First-principles data

MnCuGa(11-20) slab (P-6m2, hexagonal), 6.1 Å slab
functional: PBEsol
specific surface energy: 1.72 J/m2

CsAsF4(1 0 0) slab (C2, monoclinic), 15.2 Å slab
functional: r2SCAN-L
remark: doubtful: it includes the strain energy of another functional's geometry
specific surface energy: 0.10 J/m2

Cs3F2Cl(10-10) slab (P-3m1, trigonal), 15.2 Å slab
functional: r2SCAN
specific surface energy: 0.34 J/m2

ZrPd2Al5 (I4/mmm), (100) surface, 4.1 Å film
functional: optB88-vdW
remark: doubtful: it includes the strain energy of another functional's geometry
specific surface energy: 1.72 J/m2